Simulation summary

Compound, Space group, Case, Functional, Remark, ΔEf [eV]
scheelite-type ScVO4, I41/a, "neutral O vacancy, 24-atom cell, from the pure elements", DFT-r2SCAN, -, 4.43
SrPbTi₂O₆, "C2/m, No. 12", "neutral Ti-on-Sr antisite, 40-atom cell, from the pure elements", r2SCAN+rVV10, -, 1.81
GeSi₁₃, "P1, No. 1", "neutral Si-site vacancy (site 3 of 7), 42-atom cell, Ge-rich", vdW-DF3-opt1, doubtful: it includes the strain energy of another functional's geometry, 3.29
Ba2Sr3Ga5Sn, P-6m2, "neutral Ba interstitial, 33-atom cell, from the pure elements", DFT-PBEsol, -, 2.98
TiNbSi4, C2/m, "neutral Si vacancy (next to 1 Nb, 4 Si and 3 Ti), 36-atom cell, from the pure elements", WC, doubtful: it includes the strain energy of another functional's geometry, 0.75
Nb₆WPt, "I4/mmm, No. 139", "neutral Nb-on-Pt antisite, 32-atom cell, from the pure elements", DFT-r2SCAN, -, 0.76
NiRh₂Al₃, "P-3m1, No. 164", "neutral Rh-site vacancy, 36-atom cell, from the pure elements", SevenNet-0 (machine-learned potential), -, 1.94
LaAgAl₄Ge₂, "R-3m, No. 166", "neutral Ge-on-Al antisite (4-fold site), 32-atom cell, from the pure elements", rev-vdW-DF2, doubtful: it includes the strain energy of another functional's geometry, 0.92
Al2BAs3, Imm2, "neutral As vacancy (next to 1 B), 30-atom cell, from the pure elements", DFT-HSE06, doubtful: it includes the strain energy of another functional's geometry, 3.82
Ca₃Pt₂Ni₇, "R-3m, No. 166", "neutral Ni-on-Pt antisite, 36-atom cell, from the pure elements", DFT-r2SCAN, doubtful: it includes the strain energy of another functional's geometry, 0.68
molybdenum trioxide, "P1, No. 1", "neutral Mo-site vacancy (site 1 of 4), 32-atom cell, Mo-rich", DFT-PBEsol, -, 10.38
layered LiRhO2, R-3m, "neutral Rh-on-Li antisite, 28-atom cell, from the pure elements", SevenNet-l3i5 (machine-learned potential), -, 4.90
Sc₂ZrS₃, "P6₃/mmc, No. 194", "neutral native S interstitial, 36-atom cell, from the pure elements", PET-OMat-S (machine-learned potential), -, 1.47
Au₁₂Ag₃Cu, "P4/mmm, No. 123", "neutral Au-site vacancy (site 3 of 5), 32-atom cell, from the pure elements", DFT-PBEsol, -, 0.91
In₈Te₃Se₂S₃, "Cm, No. 8", "neutral Te-site vacancy (site 1 of 3), 48-atom cell, from the pure elements", DFT-r2SCAN, -, 0.51
MgPb₆S₇, "P-1, No. 2", "neutral Pb-site vacancy (site 2 of 3), 28-atom cell, from the pure elements", DFT-HSE06, doubtful: it includes the strain energy of another functional's geometry, 2.77